{"formula": "wurtzite ZnO", "sg": "P63mc", "case": "La on Zn's site, charge +1, no free-carrier scattering, 1e20 defects/cm³", "xc": "r2SCAN + T-matrix and Boltzmann transport", "remark": "this method missed its lab check on dopants that give free carriers; the longest shear waves are probably too slow", "average phonon-defect scattering rate at 0.5 THz due to the mass difference only [ns⁻¹]": 0.016, "average phonon-defect scattering rate at 1 THz due to the mass difference only [ns⁻¹]": 0.29}
{"formula": "bare CoSi2(111), ending in a Si-Co-Si trilayer", "case": "I atom (bonded to Si) of intact adsorbed SiH2I2, coverage 0.91 per nm²", "xc": "r2SCAN on r2SCAN+rVV10 geometries", "remark": "at best metastable, as a reacted form is lower", "Bader charge on I in the ground state [e]": -0.53, "atoms-in-molecules (AIM) charge on I with the core vacancy present and its charge counted [e]": 0.01, "ΔN_Bader of the adsorbate (core-hole state minus ground state, overestimates charge transfer)": 0.65}
{"formula": "4H-SiC (P63mc) with P on 1.56% of the Si sites (7.6×10²⁰ cm⁻³)", "case": "periodic array of neutral dopants, site beside 4 C (quasi-cubic), at the undoped r2SCAN lattice, site symmetry 3m, no spin-orbit coupling", "xc": "HSE06 on r2SCAN geometries", "remark": "not checked against measurements; another form is close in energy, and other methods may prefer it", "ratio of free-electron concentration to dopant concentration": 1}
{"formula": "ZrCl4 adsorbed on hydroxylated monoclinic HfO2(-111), with 2.3 terminal OH, 2.3 bridging OH and 2.3 H2O per nm²", "case": "0.76 intact molecules per nm²", "xc": "HSE06-D3//r2SCAN+rVV10", "remark": "not checked against measurements; a bond of the surface opens", "adsorbate binding energy Eb (more negative = stronger binding) [eV]": -2.97}
{"formula": "antiferrodistortive strontium titanium trioxide", "case": "Cu substitutional on Ti, charge -2, spin 1/2, about C1 symmetry, nucleus: Ti with 6 O at 1.86 to 2.06 Å, 3.84 Å from the atom with the most spin, mean of 2 alike", "xc": "r2SCAN on HSE06 geometries", "remark": "hardly checked against measurements for such a metal; some of the distortion may be the host's own; in a test radical the isotropic part was over 25% off the all-electron value", "⁴⁷Ti Fermi contact term a_iso [MHz]": -8.58, "⁴⁷Ti anisotropic hyperfine coupling b (A∥ = a + 2b) [MHz]": -1.10}
{"formula": "amorphous SiO2 with 4.1 OH per nm²", "case": "reaction O-H* + HfCp(NMe2)3 → O-Hf(C5H5)(NMe2)2* + HNMe2 (HfCp(NMe2)3 = (cyclopentadienyl)tris(dimethylamido)hafnium) at a full inhibitor layer of butyl(dimethylamino)dimethylsilane (bound by SiMe2(nBu)(NMe2) + H* → SiC6H15* + C2H7N; 2.1 per nm²), 1.45 nm² cell", "xc": "HSE06-D3(BJ)//r2SCAN+rVV10", "remark": "not checked against measurements; a spectator ligand has slipped on or left its metal; one patch of a glass that a learned potential made; the slab has a lower form", "reaction energy from the separated reactants to the adsorbed products [eV]": 0.02}
{"formula": "*CHCHCHC → *CCHCHC + *H over Ru(10-11)", "xc": "rev-vdW-DF2", "remark": "this method missed its lab check", "ETS − EIS, with the adsorbed reactant as initial state [eV]": 0.45}
{"formula": "fragmentation pathway [RhBr3]⁺ → RhBr2 + [Br]⁺ (gas phase)", "xc": "ωB97M-V//ωB97X-D3(BJ)", "remark": "not checked against measurements; a ground state's spin is unsure; the ion may have a lower form", "fragmentation energy at 0 K [eV]": 3.54}
{"formula": "IGZO", "sg": "R3m, rhombohedral", "case": "vanadium substitutional on In, orientationally averaged, ordered configuration, 1×10²⁰ cm⁻³ defects in the +2 charge state, without scattering by free carriers", "xc": "PBEsol (partly with r2SCAN force constants) + T-matrix and Boltzmann transport", "remark": "the same calculation in r2SCAN missed its lab check on dopants that give free carriers; the defect's scattering is probably a little low; the change in the bonds probably reaches beyond the atoms calculated; the real, disordered material conducts heat much less well; probably a little high, from the phonon mesh", "κL reduction at 300 K [%]": 26, "defect-induced thermal resistivity at 300 K [m K/kW]": 15}
{"formula": "perovskite-structured CaTiO3", "case": "(001) film at +3% biaxial strain, space group Pmn21, pseudocubic axes a ≤ b, single domain at 0 K and fixed strain", "xc": "r2SCAN+rVV10 with PBEsol's Born charges and ε∞", "remark": "this method missed its lab check; the cell is polar, so this may be a frozen ferroelectric's response; r2SCAN+rVV10 overestimates undoped CaTiO3's permittivity", "average static dielectric constant": 48.9, "out-of-plane ε(0)": 56.9, "static k-value in the a direction": 44.9, "total (electronic + ionic) dielectric constant along b": 44.9, "εc(0)": 56.9}
{"formula": "Σ49 (853)[-111] symmetric tilt grain boundary in fcc Ir", "xc": "RPBE", "remark": "the same calculation in r2SCAN missed its lab check", "EGB [J/m^2]": 1.506}
{"formula": "substitutional Sn at the Al site 4.2 Å below the Al/Ni-terminated NiAl(110) surface", "xc": "RPBE on rescaled rev-vdW-DF2 geometries", "remark": "the same calculation in rev-vdW-DF2 missed its lab check on pure metals", "ΔE_sub for host + α-Sn(s) → Sn-substituted host + Al(s) [eV]": 1.66}
{"formula": "amorphous indium-gallium oxide (3:1 In:Ga)", "case": "In atom (bonded to 6 O; 3.73 Å from the defect) at interstitial H (charge +1; as a hydroxyl; nearest metals In at 2.4 Å, Ga at 2.6 Å, In at 2.7 Å, In at 2.9 Å and Ga at 3.2 Å)", "xc": "HSE06 on r2SCAN geometries", "remark": "such values missed their lab check, which had only other elements; a learned potential made the glass", "quadrupole coupling constant C_Q of ¹¹⁵In [MHz]": -253}
{"formula": "gas-phase formation of BCl2I and HCl from BCl3 and HI by protonolysis", "xc": "ωB97X-D3(BJ)", "ΔSr(T = 298 K, P = 1 bar) [J/(mol K)]": 9.5, "zero-point energy correction to the reaction enthalpy [kJ/mol]": 1.3}
{"formula": "hydroxylated monoclinic ZrO2(-111) facet bearing 4.5 bridging OH groups per square nanometer", "case": "butylphosphonic acid adsorbed, supercell area 1.33 nm², p_gas = 10 Pa", "xc": "transition-state theory on rev-vdW-DF2//r2SCAN+rVV10", "remark": "not checked against measurements; includes a rearrangement of the surface", "base-10 logarithm of the equilibrium fractional coverage of the intact adsorbate at 250 °C, without reactions": 0.0}
{"formula": "amorphous Ga-Zn oxide (Ga:Zn = 2:1)", "case": "H on metal at an O vacancy holding one H (charge +1)", "xc": "LAK on r2SCAN geometries", "remark": "such values missed their lab check, which had only other elements; a learned potential made the glass; some sites include a lasting rearrangement of the glass", "absolute ²H quadrupole coupling constant C_Q, averaged over 6 sites [MHz]": 0.076, "magnitude of the ²H NQCC C_Q, lowest of 6 sites [MHz]": 0.055, "²H nuclear quadrupole coupling constant C_Q (absolute value, maximum over 6 sites) [MHz]": 0.099, "²H C_Q magnitude std. dev. (1σ, 6 sites) [MHz]": 0.015}
{"formula": "B + Cu system (two neutral atoms in free space)", "case": "lowest state identified, spin-unrestricted SCF", "xc": "scalar-relativistic CCSD(T)", "remark": "unlike r2SCAN's", "N↑ − N↓ at 1.2 Å separation": 0.00, "N↑ − N↓ at 1.3 Å separation": 0.00, "N↑ − N↓ at 1.4 Å separation": 0.00}
{"formula": "amorphous gallium-zinc oxide (5:1 Ga:Zn)", "case": "O atom (neighbours Ga at 1.76 Å (which has 3 O), Ga at 1.79 Å (4 O); 2.21 Å from the defect) at an O vacancy holding one H (charge +1; as H on metal; the missing O was bonded to 3 Ga; nearest metals Ga at 1.7 Å, Ga at 1.8 Å, Ga at 2.2 Å, Ga at 3.5 Å and Ga at 3.5 Å)", "xc": "DFT (r2SCAN)", "remark": "not checked against measurements; a learned potential made the glass; without the cell's charged background, about 0.2 eV higher per unit of positive charge; with the core hole its sign may differ", "initial-state oxygen 1s core-electron binding energy minus its mean value in the film without defects [eV]": -0.50, "ΔEB(O 1s, initial state) with respect to the same site in the defect-free cell [eV]": -1.10}
{"formula": "single Au atom adsorbed on a suspended 2H-MoSe2 monolayer", "xc": "dielectric-dependent range-separated hybrid r2SCAN", "remark": "such values missed their lab check", "trap level Et − Ev (0/1+) [eV]": 0.56, "trap depth Ec − Et (0/1+) [eV]": 1.87, "defect level ε(+1/0) with respect to the vacuum level [eV]": -5.42, "trap level Et − Ev (1-/0) [eV]": 1.87, "trap depth Ec − Et (1-/0) [eV]": 0.57, "defect level ε(0/-1) with respect to the vacuum level [eV]": -4.12}
{"formula": "clean α-Al2O3(0001) surface", "case": "surface Al atom (bonded to 3 O, and to O of the adsorbate; 0.2 Å above the adsorbate-free surface's top heavy atom) beside reacted SiMe3(OH) (split into C2H7OSi (on Al and O) and CH3 (on Al)), adsorption density 0.73 nm⁻²", "xc": "r2SCAN ΔSCF on r2SCAN+rVV10 geometries", "remark": "its lab check passed, but had no case like this; other products may be lower", "binding energy offset of the aluminum 2p3/2 photoemission peak from the substrate's own peak [eV]": -0.04, "Al 2p3/2 XPS shift due to initial-state effects, measured from the substrate's own peak [eV]": -0.45, "Al 2p3/2 core-level shift from the substrate line (final-state part only) [eV]": 0.41}
{"formula": "Σ27 (552)[1-10] symmetric tilt grain boundary in bcc Ta", "xc": "RPBE", "remark": "the same calculation in r2SCAN missed its lab check; may depend on the cell's size", "EGB [J/m^2]": 1.243}
{"formula": "Sn–O scission reaction between HCl and a water-solvated tin silicate cluster (Sn(OH)3-OSi(OH)3)", "case": "1 M pre-complexed etchant, +3 explicit H2O, new metal-ligand bond forms first", "xc": "PBE0-D3(BJ)/SMD//B3LYP-D4", "remark": "this method missed its lab check; the metal has fewer neighbors than in many solids, so may react far more easily than its film; the metal may hold too few waters; ωB97M-V's barriers on metals are below measured ones; forms with a further bridge, which can be much lower, were left out", "maximum Gibbs energy rise from the reactants or any minimum to a later transition state at 25 °C [kJ/mol]": 43.6, "log10(k_Eyring/s⁻¹) per bond at 25 °C with 1 mol/L pre-associated etchant": 5.1}
{"formula": "aluminium nitride", "sg": "P63mc, hexagonal", "case": "(11-20) cleavage, wurtzite phase, interplanar distance 1.55 Å at the cut, each surface terminated by Al and N", "xc": "DFT (r2SCAN)", "surface broken bond density Db [per nm²]": 14.9, "longitudinal stiffness coefficient C_nnnn along the plane normal n [GPa]": 411}
{"formula": "W(CO)6 adsorbed on Mo(110), with half a layer of O in threefold hollows (2×1)", "case": "coverage 0.89 per nm², reacted: split into WC5O5 (on Mo and O) and CO (on Mo), 1 W-C bond opened", "xc": "vdW-DF2", "remark": "not checked against measurements; other products may be lower", "reactive adsorption energy from the gas (negative if exothermic) [eV]": -0.49}
{"formula": "Co + Ag system (two neutral atoms in free space)", "case": "pair energy minus the sum of the isolated-atom energies, lowest state found", "xc": "scalar-relativistic PBE0", "remark": "not checked against measurements", "two-body interaction energy at 0.7 Å separation [eV]": 575.9, "two-body interaction energy at 0.8 Å separation [eV]": 338.1, "two-body interaction energy at 0.9 Å separation [eV]": 208.6, "two-body interaction energy at 1 Å separation [eV]": 132.4, "two-body interaction energy at 1.1 Å separation [eV]": 84.95, "two-body interaction energy at 1.2 Å separation [eV]": 54.65}
{"formula": "TiO2 (anatase, 16 f.u. cell, 1 Sn in place of Ti)", "case": "space group P-4m2, zero stress, ideal anatase axes with a ≤ b", "xc": "PBEsol on r2SCAN+rVV10 geometries", "remark": "this method missed its lab check", "optical dielectric constant along the a axis": 6.61, "ion-clamped dielectric constant along b": 6.61, "c-axis electronic dielectric constant": 6.11}
{"formula": "gaseous ZrClBr", "case": "name: bromochlorozirconium", "xc": "binary-encounter-Bethe (BEB) theory on Hartree-Fock orbitals with an ωB97M-V threshold", "remark": "not checked against measurements; its ionization threshold is unsure; Hartree-Fock's electronic state may differ from DFT's", "total cross section for ionization by electron impact at 50 eV [Å²]": 11.8, "total cross section for ionization by electron impact at 70 eV [Å²]": 12.0, "total cross section for ionization by electron impact at 100 eV [Å²]": 11.3, "total cross section for ionization by electron impact at 200 eV [Å²]": 8.53, "total cross section for ionization by electron impact at 500 eV [Å²]": 4.84, "total cross section for ionization by electron impact at 1000 eV [Å²]": 2.90}
{"formula": "monoclinic HfO2(010) between TiN(001) electrodes with 3.7 more O per nm²", "case": "Ti atom (bonded to 2 O at 1.88 to 2.03 Å and 5 N at 2.11 to 2.56 Å; bonded to the added O; 0.4 Å outside the electrode's outer plane) at interstitial O (1.7 Å into the monoclinic HfO2(010) from the electrode's outer plane) in a stack", "xc": "LAK ΔSCF on r2SCAN geometries", "remark": "atoms' shifts narrowly missed their lab check; one small model of the interface; includes a wider rearrangement of the stack", "Ti 2p BE shift vs. the same atom without the defect [eV]": 0.35}
{"formula": "CH2CCH2 adsorbed on Co(0001)", "xc": "detailed balance with unit sticking on r2SCAN+rVV10//rev-vdW-DF2", "remark": "the same calculation in rev-vdW-DF2 missed its lab check on binding energies; the program warned about an electronic state", "common logarithm of the desorption rate coefficient k_des in s⁻¹ at 200 °C": -1.9, "common logarithm of the desorption rate coefficient k_des in s⁻¹ at 300 °C": 1.4, "common logarithm of the desorption rate coefficient k_des in s⁻¹ at 400 °C": 3.8}
{"formula": "chain-C6 adsorbed on Si-terminated NiSi2(111)", "case": "chain-C6: a chain of bare carbon atoms", "xc": "r2SCAN+rVV10//rev-vdW-DF2", "remark": "the same calculation in rev-vdW-DF2 missed its lab check; the surface itself rearranges", "formation energy with CH4(g) and H2(g) as reference states [eV]": 13.56}
{"formula": "the reaction TiNBr3* → TiBr3* + N* on N/Ti-terminated TiN(100)", "xc": "optB88-vdW//rev-vdW-DF2", "remark": "the same calculation in rev-vdW-DF2 missed its lab check; the saddle has no imaginary mode on a rigid slab", "ETS − EIS, with the adsorbed reactant as initial state [eV]": 2.60}
{"formula": "hcp-Ti(0001)/bcc-Mo(110) interface", "case": "stacking listed from the bottom, 14:15 coincidence supercell, up to 0.7% strain, close-packed rows aligned", "xc": "PBEsol + Landauer transport", "remark": "the same calculation in r2SCAN missed its lab check; an idealized interface; may not be converged; its magnetic state is unsure", "resistance–area product (RA) [fΩ m²]": 2.32, "mean reflection coefficient for electrons arriving from the bottom Ti layer [%]": 59.4, "R̄ (incident from top Mo) [%]": 75.7, "ballistic Landauer conductance per unit area [×10¹⁵ S/m²]": 0.2909}